An O atom (bonded to 3 Ga; 3.74 Å from the defect) at interstitial H (charge -1; as H on metal; nearest metals Ga at 1.7 Å, Zn at 1.7 Å, Ga at 3.0 Å, Ga at 3.1 Å and Ga at 3.2 Å) in amorphous GaZnO_x (Ga/Zn = 5/1) was studied in LAK on r²SCAN geometries (remark: such values missed their lab check; a learned potential made the glass; usually not the lowest form at this charge; includes a lasting rearrangement of the glass), where its quadrupole coupling C_Q of ¹⁷O equals 4.66 MHz.

Within HSE06 on r²SCAN geometries, an O atom (bonded to 3 Ga; 3.71 Å from the defect) at interstitial H (charge -1; as H on metal; nearest metals In at 1.9 Å, In at 2.0 Å, Ga at 3.0 Å, Ga at 3.2 Å and In at 3.4 Å) in amorphous mixed oxide of indium, gallium and zinc in the atomic proportions 2:3:1 (remark: such values missed their lab check; a learned potential made the glass; the structure isn't a minimum in HSE06; usually not the lowest form at this charge) is found to have a quadrupole coupling C_Q of ¹⁷O of 6.44 MHz.

Within LAK on r²SCAN geometries, an O atom (bonded to 3 In and 1 Zn; 3.15 Å from the defect) at an O vacancy (charge +2; the missing O was bonded to 2 In, 1 Ga and 1 Zn; nearest metals In at 2.3 Å, In at 2.3 Å, Ga at 2.3 Å, Zn at 2.4 Å and Ga at 3.6 Å) in amorphous mixed oxide of indium, gallium and zinc in the atomic proportions 3:2:1 (remark: such values missed their lab check; a learned potential made the glass; includes a lasting rearrangement of the glass) is found to have a quadrupole coupling C_Q of ¹⁷O of -4.13 MHz.

An O atom (bonded to 4 Zn; 3.55 Å from the defect) at interstitial H (charge -1; as a hydroxyl; nearest metals Zn at 2.4 Å, Zn at 2.4 Å, Zn at 2.4 Å, Ga at 2.6 Å and In at 2.7 Å) in amorphous In-Ga-Zn oxide (In:Ga:Zn = 5:1:6) was studied in r2SCAN meta-GGA (remark: such values missed their lab check; a learned potential made the glass; it may ionize in a larger cell; metals trap two of the electrons, and in HSE06 such forms are almost never as stable as charge +1; includes a lasting rearrangement of the glass), where its quadrupole coupling C_Q of ¹⁷O equals 0.50 MHz and its field-gradient asymmetry η equals 0.50.

An O atom (bonded to 1 In and 2 Ga at 1.82 to 2.33 Å) in amorphous InGaO_x (In/Ga = 1/2) (pristine, quenched model 8) was studied in r2SCAN meta-GGA (remark: such values missed their lab check; a learned potential made the glass), where its quadrupole coupling C_Q of ¹⁷O equals 6.06 MHz and its field-gradient asymmetry η equals 0.49.

An O atom (bonded to 2 Ga and 1 Zn; 1.80 Å from the defect) at interstitial H (charge +1; as a hydroxyl; nearest metals Ga at 2.4 Å, Zn at 2.5 Å, Ga at 2.6 Å, Ga at 3.0 Å and Ga at 3.1 Å) in amorphous GaZnO_x (Ga/Zn = 2/1) was studied in r2SCAN meta-GGA (remark: such values missed their lab check; a learned potential made the glass), where its quadrupole coupling C_Q of ¹⁷O equals 4.14 MHz and its field-gradient asymmetry η equals 0.56.

An O atom (bonded to 2 In, 1 Ga and 1 Zn; to 2 In and 1 Ga without the defect; 3.87 Å from the defect) at interstitial H (charge +1; as a hydroxyl; nearest metals Zn at 2.3 Å, In at 2.6 Å, In at 2.6 Å, In at 2.6 Å and In at 3.0 Å) in amorphous In-Ga-Zn oxide (In:Ga:Zn = 3:1:1) was studied in HSE06 on r²SCAN geometries (remark: such values missed their lab check; a learned potential made the glass; the structure isn't a minimum in HSE06; includes a lasting rearrangement of the glass), where its quadrupole coupling C_Q of ¹⁷O equals -3.05 MHz.

Within r2SCAN meta-GGA, an O atom (bonded to 2 In and 2 Ga; 2.82 Å from the defect) at interstitial H (charge -1; as a hydroxyl; nearest metals Ga at 2.6 Å, In at 2.6 Å, In at 2.6 Å, Ga at 3.1 Å and In at 3.2 Å) in amorphous InGaO_x (In/Ga = 1/1) (remark: such values missed their lab check; a learned potential made the glass; it may ionize in a larger cell; metals trap two of the electrons, and in HSE06 such forms are almost never as stable as charge +1; includes a lasting rearrangement of the glass) is found to have a quadrupole coupling C_Q of ¹⁷O of 2.08 MHz and a field-gradient asymmetry η of 0.54.

An O atom (bonded to 3 In and 1 Ga; 3.52 Å from the defect) at interstitial H (charge -1; as a hydroxyl; nearest metals Ga at 2.5 Å, In at 2.7 Å, In at 2.8 Å, In at 3.0 Å and In at 3.1 Å) in amorphous InGaO_x (In/Ga = 2/1) was studied in HSE06 on r²SCAN geometries (remark: such values missed their lab check; a learned potential made the glass; it may ionize in a larger cell; metals trap two of the electrons, and in HSE06 such forms are almost never as stable as charge +1; includes a lasting rearrangement of the glass), where its quadrupole coupling C_Q of ¹⁷O equals -3.50 MHz.

Within r2SCAN meta-GGA, an O atom (bonded to 3 In and 1 Zn; 3.88 Å from the defect) at an O vacancy (charge +2; the missing O was bonded to 1 Ga and 2 Zn; nearest metals Zn at 2.2 Å, Ga at 2.7 Å, Zn at 2.8 Å, Zn at 3.0 Å and Ga at 3.5 Å) in amorphous InGaZnO4 (cooled at 3 K/ps) (remark: such values missed their lab check; a learned potential made the glass; includes a lasting rearrangement of the glass; the sign means little, as η is near 1) is found to have a quadrupole coupling C_Q of ¹⁷O of 1.65 MHz and a field-gradient asymmetry η of 0.98.

Within r2SCAN meta-GGA, an O atom (neighbours In at 2.05 Å (which has 5 O), In at 2.09 Å (5 O), In at 2.19 Å (5 O); 2.44 Å from the defect) at interstitial H (charge -1; as H on metal; nearest metals In at 1.8 Å, In at 1.9 Å, In at 2.9 Å, In at 3.2 Å and In at 3.3 Å) in amorphous In-Ga oxide (In:Ga = 3:1) (remark: such values missed their lab check; a learned potential made the glass; usually not the lowest form at this charge) is found to have a quadrupole coupling C_Q of ¹⁷O of 4.86 MHz and a field-gradient asymmetry η of 0.77.

Within r2SCAN meta-GGA, an O atom (bonded to 3 In and 1 Zn at 1.98 to 2.33 Å) in amorphous InZnO_x (In/Zn = 2/1) (pristine, quenched model 5) (remark: such values missed their lab check; a learned potential made the glass; the sign means little, as η is near 1) is found to have a quadrupole coupling C_Q of ¹⁷O of -3.01 MHz and a field-gradient asymmetry η of 0.94.

An O atom (bonded to 2 Ga and 1 Zn; 3.11 Å from the defect) at interstitial H (charge -1; as a hydroxyl; nearest metals Ga at 2.3 Å, Zn at 2.4 Å, Zn at 2.6 Å, Zn at 2.7 Å and Zn at 2.9 Å) in amorphous Ga-Zn oxide (Ga:Zn = 1:1) was studied in HSE06 on r²SCAN geometries (remark: such values missed their lab check; a learned potential made the glass; metals trap two of the electrons), where its quadrupole coupling C_Q of ¹⁷O equals 5.13 MHz.

An O atom (bonded to 2 In and 1 Ga; 3.89 Å from the defect) at an O vacancy holding one H (charge -1; as H on metal; the missing O was bonded to 1 In, 2 Ga and 1 Zn; nearest metals Zn at 2.1 Å, In at 2.2 Å, Ga at 2.2 Å, Ga at 2.8 Å and Zn at 3.1 Å) in amorphous mixed oxide of indium, gallium and zinc in the atomic proportions 1:4:1 was studied in HSE06 on r²SCAN geometries (remark: such values missed their lab check; a learned potential made the glass; it may ionize in a larger cell; metals trap two of the electrons, and in HSE06 such forms are almost never as stable as charge +1), where its quadrupole coupling C_Q of ¹⁷O equals 5.13 MHz.

Within r2SCAN meta-GGA, an O atom (bonded to 3 Ga; 2.44 Å from the defect) at an O vacancy holding two H (charge +2; as one H on metal and a hydroxyl; the missing O was bonded to 3 Ga; nearest metals Ga at 1.9 Å, Ga at 1.9 Å, Ga at 3.1 Å, Ga at 3.8 Å and Ga at 3.9 Å) in amorphous InGaO_x (In/Ga = 1/5) (remark: such values missed their lab check; a learned potential made the glass) is found to have a quadrupole coupling C_Q of ¹⁷O of 5.56 MHz and a field-gradient asymmetry η of 0.52.

Within HSE06 on r²SCAN geometries, an O atom (bonded to 3 In and 1 Zn; 2.97 Å from the defect) at interstitial H (charge -1; as a hydroxyl; nearest metals In at 2.7 Å, Zn at 2.7 Å, Zn at 2.7 Å, Ga at 2.9 Å and Zn at 3.0 Å) in amorphous In-Ga-Zn oxide (In:Ga:Zn = 2:1:2) (remark: such values missed their lab check; a learned potential made the glass; metals trap two of the electrons, and in HSE06 such forms are almost never as stable as charge +1; includes a lasting rearrangement of the glass) is found to have a quadrupole coupling C_Q of ¹⁷O of 4.59 MHz.

An O atom (bonded to 3 Zn at 1.87 to 1.91 Å) in amorphous GaZnO_x (Ga/Zn = 1/2) (pristine, quenched model 7) was studied in HSE06 on r²SCAN geometries (remark: such values missed their lab check; a learned potential made the glass), where its quadrupole coupling C_Q of ¹⁷O equals 3.90 MHz.

Within LAK on r²SCAN geometries, an O atom (bonded to 2 Ga and 1 Zn; 3.66 Å from the defect) at an O vacancy with one H 3.1 Å away (charge -1; as H on metal; the missing O was bonded to 2 Ga and 1 Zn; the metals nearest to the vacant site are In at 1.8 Å, Zn at 2.1 Å, Ga at 2.7 Å, In at 3.0 Å and Ga at 3.1 Å) in amorphous mixed oxide of indium, gallium and zinc in the atomic proportions 1:1:2 (remark: such values missed their lab check; a learned potential made the glass; it may ionize in a larger cell; metals trap two of the electrons, and in HSE06 such forms are almost never as stable as charge +1) is found to have a quadrupole coupling C_Q of ¹⁷O of 4.60 MHz.

Within r2SCAN meta-GGA, an O atom (neighbours Ga at 1.88 Å (which has 4 O), In at 2.08 Å (5 O), Zn at 2.16 Å (4 O), In at 2.28 Å (6 O); 2.06 Å from the defect) at an O vacancy (charge +2; the missing O was bonded to 1 In, 1 Ga and 1 Zn; nearest metals Zn at 1.8 Å, Ga at 2.0 Å, In at 2.6 Å, In at 3.3 Å and In at 3.4 Å) in amorphous In-Ga-Zn oxide (In:Ga:Zn = 3:1:2) (remark: such values missed their lab check; a learned potential made the glass; the structure isn't a minimum in HSE06) is found to have a quadrupole coupling C_Q of ¹⁷O of 3.49 MHz and a field-gradient asymmetry η of 0.72.

An O atom (of a hydroxyl; neighbours Zn at 2.00 Å (which has 3 O), Zn at 2.10 Å (4 O), Zn at 2.20 Å (5 O); H at 0.990 Å; 0.99 Å from the defect) at interstitial H (charge -1; as a hydroxyl; nearest metals Zn at 2.3 Å, Zn at 2.4 Å, Zn at 2.6 Å, Ga at 2.6 Å and Zn at 2.6 Å) in amorphous GaZnO_x (Ga/Zn = 1/5) was studied in HSE06 on r²SCAN geometries (remark: such values missed their lab check; a learned potential made the glass; metals trap two of the electrons, and in HSE06 such forms are almost never as stable as charge +1; includes a lasting rearrangement of the glass), where its quadrupole coupling C_Q of ¹⁷O equals -3.95 MHz and its field-gradient asymmetry η equals 0.73.

Within r2SCAN meta-GGA, an O atom (bonded to 3 Ga; 2.56 Å from the defect) (the higher in coupling of 2 such) at an O vacancy holding one H (charge +1; as H on metal; the missing O was bonded to 3 Ga; nearest metals Ga at 1.7 Å, Ga at 2.1 Å, Ga at 2.3 Å, Ga at 3.3 Å and Ga at 3.3 Å) in Ga$_{2}$O$_{3}$ in the amorphous state (remark: such values missed their lab check; a learned potential made the glass) is found to have a quadrupole coupling C_Q of ¹⁷O of 5.57 MHz and a field-gradient asymmetry η of 0.35.

An O atom (bonded to 3 In at 2.01 to 2.11 Å) in In$_{2}$O$_{3}$ in the amorphous state (pristine, quenched model 7) was studied in HSE06 on r²SCAN geometries (remark: such values missed their lab check; a learned potential made the glass), where its quadrupole coupling C_Q of ¹⁷O equals 5.43 MHz.

An O atom (bonded to 4 In at 2.06 to 2.46 Å) in amorphous InZnO_x (In/Zn = 5/1) (pristine, quenched model 5) was studied in r2SCAN meta-GGA (remark: such values missed their lab check; a learned potential made the glass), where its quadrupole coupling C_Q of ¹⁷O equals -3.24 MHz and its field-gradient asymmetry η equals 0.85.

Within r2SCAN meta-GGA, an O atom (bonded to 3 In and 1 Zn at 2.07 to 2.27 Å) in amorphous mixed oxide of indium, gallium and zinc in the atomic proportions 10:1:1 (pristine, quenched model 7) (remark: such values missed their lab check; a learned potential made the glass) is found to have a quadrupole coupling C_Q of ¹⁷O of 3.04 MHz and a field-gradient asymmetry η of 0.79.

Within HSE06 on r²SCAN geometries, an O atom (bonded to 4 Zn; 2.85 Å from the defect) at interstitial H (charge -1; as H on metal; nearest metals Zn at 1.9 Å, In at 1.9 Å, Zn at 1.9 Å, Zn at 3.2 Å and Zn at 3.2 Å) in amorphous In-Zn oxide (In:Zn = 1:2) (remark: such values missed their lab check; a learned potential made the glass; usually not the lowest form at this charge; includes a lasting rearrangement of the glass) is found to have a quadrupole coupling C_Q of ¹⁷O of -1.72 MHz.

An O atom (bonded to 1 In and 3 Zn; 3.88 Å from the defect) (the lower in coupling of 2 such) at interstitial H (charge +1; as a hydroxyl; nearest metals Zn at 2.3 Å, Zn at 2.4 Å, Zn at 2.8 Å, Zn at 2.8 Å and Zn at 2.8 Å) in amorphous In-Zn oxide (In:Zn = 1:5) was studied in LAK on r²SCAN geometries (remark: such values missed their lab check; a learned potential made the glass), where its quadrupole coupling C_Q of ¹⁷O equals -3.08 MHz.

Within HSE06 on r²SCAN geometries, an O atom (bonded to 4 In at 2.09 to 2.15 Å) in amorphous In-Ga-Zn oxide (In:Ga:Zn = 4:1:1) (defect-free, quenched sample 7) (remark: such values missed their lab check; a learned potential made the glass) is found to have a quadrupole coupling C_Q of ¹⁷O of 1.71 MHz.

Within r2SCAN meta-GGA, an O atom (bonded to 1 In and 3 Zn; 3.34 Å from the defect) at an O vacancy with one H 2.1 Å away (charge -1; as H on metal; the missing O was bonded to 2 In and 2 Zn; the metals nearest to the vacant site are Zn at 1.7 Å, In at 2.0 Å, Zn at 2.3 Å, In at 2.6 Å and Zn at 2.6 Å) in amorphous In-Zn oxide (In:Zn = 1:3) (remark: such values missed their lab check; a learned potential made the glass; it may ionize in a larger cell; metals trap two of the electrons, and in HSE06 such forms are almost never as stable as charge +1) is found to have a quadrupole coupling C_Q of ¹⁷O of 2.54 MHz and a field-gradient asymmetry η of 0.74.

Within HSE06 on r²SCAN geometries, an O atom (bonded to 4 In at 2.14 to 2.21 Å) in amorphous mixed oxide of indium, gallium and zinc in the atomic proportions 2:1:1 (pristine, quenched model 8) (remark: such values missed their lab check; a learned potential made the glass) is found to have a quadrupole coupling C_Q of ¹⁷O of 1.33 MHz.

Within LAK on r²SCAN geometries, an O atom (bonded to 2 In and 2 Zn; 3.06 Å from the defect) at an O vacancy holding two H (charge +2; as one H on metal and a hydroxyl; the missing O was bonded to 3 In and 1 Zn; nearest metals Zn at 1.8 Å, In at 2.2 Å, In at 2.3 Å, In at 2.8 Å and In at 3.0 Å) in amorphous InZnO_x (In/Zn = 1/1) (remark: such values missed their lab check; a learned potential made the glass) is found to have a quadrupole coupling C_Q of ¹⁷O of 3.12 MHz.